First-principles data

Compound, Symmetry, System, Functional, Remark, Result
clean Mo(110) surface, -, "reaction C5H7N2* + H2 → IMe + H* at a full inhibitor layer of 1,3-dimethylimidazol-2-ylidene (bound by IMe → C5H7N2* + ½ H2; 2.6 per nm²), A = 1.54 nm² per cell", rev-vdW-DF2//r2SCAN+rVV10, r2SCAN+rVV10 missed its lab check on layers' densities and losses, "reaction energy (from the separated reactants to the adsorbed products) -0.79 eV; reaction energy (from the separated reactants to the separated products) 1.91 eV; reaction energy (from the separated reactants to the separated products, with the surface annealed) 1.67 eV; desorption energy of the gaseous product 2.70 eV"
amorphous indium gallium zinc oxide with an atomic ratio of In:Ga:Zn = 1:1:4, -, "O atom (bonded to 2 In and 1 Zn; 2.56 Å from the defect) at an O vacancy holding one H (charge -1; as H on metal; the missing O was bonded to 1 In, 1 Ga and 1 Zn; nearest metals Ga at 2.0 Å, In at 2.1 Å, Zn at 2.4 Å, In at 3.2 Å and Zn at 3.5 Å)", DFT (r2SCAN), "not checked against measurements; a learned potential made the glass; it may ionize in a larger cell; metals trap two of the electrons, and in HSE06 such forms are almost never as stable as charge +1; without the cell's charged background, about 0.2 eV higher per unit of positive charge; with the core hole its sign may differ", initial-state O 1s binding-energy shift (relative to its element's mean in the defect-free film) -0.44 eV; initial-state O 1s binding-energy shift (relative to the same atom without the defect) 0.04 eV
periodic (100) heterostructure of rutile-structured TiO2 and HfO2, -, "1 and 1 cation planes in turn, stress-free, space group Cmm2, the ideal rutile cell's axes", DFT-PBEsol, the same calculation in PBEsol on the r2SCAN+rVV10 structure missed its lab check; its symmetry isn't settled, optical permittivity along a 5.57; optical permittivity along b 5.57; optical permittivity along c 5.88
monoclinic ordered Ga0.125Al0.875N, No. 8, "Co in an interstitial position (Co_i), atomically ordered alloy", DFT (r2SCAN), a lower state may be missing, "unpaired electrons (charge +3) 0.0; unpaired electrons (charge +1) 2; unpaired electrons (charge 0) 1; unpaired electrons (charge -1) 0.0; local moment on the Co atom (charge +1, in its PAW sphere) 1.75 μB; local moment on the Co atom (charge 0, in its PAW sphere) 0.92 μB"
bixbyite In2O3, Ia-3, interstitial Mg, DD-RSH-CAM, a further charge may be stable; a lower state may be missing; this method missed its lab check, highest stable charge 2 e; lowest stable charge 0.00 e
dissociation of aqueous [Pd(C3H4N2)(H2O)3]²⁺ into [Pd(C3H4N2)(OH)(H2O)2]⁺ and H⁺, -, "ligand, in any protonation state: imidazole", r2SCAN-D4/SMD//B3LYP-D4 with no outer waters and a literature proton hydration energy, the same calculation in ωB97M-V/SMD missed its lab check; the method's mean absolute error on like measurements is 4.0 log units, pKa at 25 °C -1.3
gas-phase dissociation SeH(NMe2) → Se(NMe2) + H, -, -, CCSD(T)//ωB97X-D3(BJ), not checked against measurements, bond dissociation energy at 0 K 2.77 eV
CH3N(CH2)CH2 on Pt(111), -, -, r2SCAN+rVV10//rev-vdW-DF2, the same calculation in rev-vdW-DF2 missed its lab check, "formation energy (against CH4(g), NH3(g) and H2(g)) 1.88 eV"
oxygen vacancy with incorporated hydrogen near the interface between amorphous HfO2 and the amorphous InGaZnO4 beneath it, -, distance from interface 1 into the amorphous HfO2: 1.9 Å, HISS, one site in one model; one charge is only metastable; the passivant doesn't stay bonded at the defect; includes a wider rearrangement of the stack; the same calculation in HSE06 missed its lab check, transition level above valence band of amorphous InGaZnO4 (+3/+1) 4.69 eV
amorphous indium-gallium oxide (3:1 In:Ga), -, "O atom (of a hydroxyl; neighbours In at 2.19 Å (which has 6 O), In at 2.29 Å (6 O), In at 2.33 Å (6 O); H at 0.992 Å; 0.99 Å from the defect) at interstitial H (charge +1; as a hydroxyl; nearest metals In at 2.7 Å, In at 2.8 Å, In at 2.8 Å, In at 3.0 Å and In at 3.0 Å)", DFT (r2SCAN), "not checked against measurements; a learned potential made the glass; includes a lasting rearrangement of the glass; without the cell's charged background, about 0.2 eV higher per unit of positive charge; with the core hole its sign may differ", initial-state O 1s binding-energy shift (relative to its element's mean in the defect-free film) 0.56 eV; initial-state O 1s binding-energy shift (relative to the same atom without the defect) 0.58 eV
amorphous indium gallium zinc oxide with an atomic ratio of In:Ga:Zn = 1:1:2, -, "O atom (neighbours Ga at 1.86 Å (which has 4 O), Zn at 2.09 Å (3 O), In at 2.12 Å (6 O), Zn at 2.13 Å (4 O); 3.5 Å from the defect) at an O vacancy (charge 0; the missing O was bonded to 3 In and 1 Zn; nearest metals In at 1.8 Å, Zn at 1.8 Å, In at 2.2 Å, In at 2.9 Å and Zn at 3.7 Å)", HSE06 ΔSCF on r2SCAN geometries, not checked against measurements; a learned potential made the glass, core-level O 1s binding-energy shift (relative to its element's mean in the defect-free film) 0.08 eV
an isolated pair of neutral Sb and Xe atoms, -, "lowest electronic state found, relative to the separate atoms", scalar-relativistic Hartree-Fock, not checked against measurements, interaction energy (3.75 Å apart) 0.196 eV; interaction energy (4 Å apart) 0.104 eV
single O atom inserted into amorphous Ta4N, -, "in the deepest energy well of each simulation box, averaged over boxes", DFT (r2SCAN), "a most stable site has a host atom moved to another place, and a lower one may have been missed; a learned potential made the glass", distance from O to the nearest host atom 2.08 Å; coordination number of O 4.7
fluorite CeO2, -, Ta in an interstitial position (Ta_i), hybrid DFT (HSE06), "a lower state may be missing; spin-orbit coupling matters here, and is left out; less sure for a partly filled d or f shell; r2SCAN misplaces the host's 4f levels; an unsure finite-size correction; the host's gap may be too narrow; this method missed its lab check", transition level above valence band (+5/+3) 2.47 eV; transition level below conduction band (+5/+3) 1.16 eV
Si-terminated hexagonal MoSi2(10-11) with an adsorbed layer of NH2, -, in-plane cell area 1.07 nm², r2SCAN+rVV10//rev-vdW-DF2, not checked against measurements; the surface itself rearranges; lies above a mixture of thinner and denser layers in rev-vdW-DF2, "mean formation energy per adsorbate (5.6 per nm², against NH3(g) and H2(g)) -0.94 eV"
amorphous InGaZnO4 with a low mass density of 5.24 g cm⁻³, -, "In atom (bonded to 5 O at 2.05 to 2.23 Å), quenched, defect-free, sample ID 1", LAK on r2SCAN geometries, "such values missed their lab check, which had only other elements; a learned potential made the glass", quadrupole coupling C_Q of ¹¹⁵In 202 MHz
Nb(110) with a terrace Cl coverage of 3.3 nm⁻², -, "etch step *NbCl4 + *Cl → NbCl5(g) (the Nb is an adatom, and takes Cl from the terrace), surface area of 1.23 nm² per cell", RPBE//r2SCAN+rVV10, not checked against measurements, reaction energy (to the separated products) 3.97 eV
tetragonal YPd5Al2, No. 139, cell and coordinates from the r²SCAN meta-GGA, DFT-PBEsol, -, "product ρλ of resistivity and mean free path (constant mean free path, along a) 17.7 ×10⁻¹⁶ Ω m²; product ρλ of resistivity and mean free path (constant mean free path, along c) 35.5 ×10⁻¹⁶ Ω m²; product ρλ of resistivity and mean free path (constant mean free path, from the conductivity's mean over directions) 21.2 ×10⁻¹⁶ Ω m²"
amorphous In-Ga-Zn oxide (In:Ga:Zn = 1:3:2), -, "O atom (neighbours Ga at 1.85 Å (which has 4 O), Zn at 2.05 Å (5 O), In at 2.19 Å (4 O), In at 2.39 Å (6 O); 2.62 Å from the defect) at interstitial H (charge -1; as H on metal; nearest metals In at 1.8 Å, Zn at 2.0 Å, In at 2.8 Å, Ga at 2.9 Å and Zn at 3.2 Å)", LAK on r2SCAN geometries, such values missed their lab check; a learned potential made the glass; usually not the lowest form at this charge, quadrupole coupling C_Q of ¹⁷O -2.84 MHz; field-gradient asymmetry η 0.34
Ti adatom defect in free-standing monolayer SnO, -, -, r2SCAN+rVV10 + spin-orbit coupling, the same atoms are lower as another defect; such values missed their lab check, transition level above valence band (+2/+1) 0.59 eV; transition level below conduction band (+2/+1) 2.82 eV; transition level relative to the vacuum level (+2/+1) -5.27 eV; transition level above valence band (+1/0) 1.81 eV; transition level below conduction band (+1/0) 1.60 eV; transition level relative to the vacuum level (+1/0) -4.05 eV
the gas-phase dissociation SbCl2(OEt) → SbCl2 + OEt, -, -, ωB97M-V//ωB97X-D3(BJ), not checked against measurements; a structure keeps a stray imaginary mode, bond dissociation energy at 0 K 3.05 eV
I⁻ + SeI dissociation channel of isolated SeI2⁻, -, -, ωB97M-V//ωB97X-D3(BJ), not checked against measurements, dissociation energy at 0 K 0.91 eV
amorphous In-Ga-Zn oxide (In:Ga:Zn = 4:2:3), -, "Zn atom (bonded to 4 O at 1.92 to 2.06 Å), defect-free, quenched sample 5", LAK on r2SCAN geometries, such values missed their lab check; a learned potential made the glass, quadrupole coupling C_Q of ⁶⁷Zn 21.2 MHz
interstitial H in amorphous In-Zn oxide (In:Zn = 1:2), -, mean over sites, HSE06 (relaxed in HSE06), "a learned potential made the glass; probably too shallow; leaves out levels buried in the valence band, so may be too shallow; some of its traps are shallow in r2SCAN, and may ionise in a larger cell", filled Kohn-Sham level of H relative to the conduction band minimum (charge -1) -1.64 eV